molybdenum carbide (Mo₂C) [Pbcn], interstitial O (Oᵢ), energetically most favorable site, gaseous O₂ as the O reservoir by RPBE on rescaled r²SCAN geometries (remark: not checked against measurements; the lowest interstitial has a host atom off its site, which may take a high barrier to reach; in the undisturbed crystal it would dissolve less, bind to vacancies more strongly and perhaps move faster) -> solution energy (without zero-point energy) 0.14 eV, solution energy (with zero-point energy from r2SCAN) 0.21 eV
molybdenum nitride (MoN) [Pnma], Bi substituting for N (BiN), chemical potentials bounded by the elemental phases or spontaneous vacancy formation, competing compounds not considered by PBEsol on r²SCAN geometries (remark: not checked against measurements; the perfect host can distort, which makes this less sure) -> solution energy (Mo-rich, Bi from bulk Bi) 9.67 eV, solution energy (N-rich, Bi from bulk Bi) 10.74 eV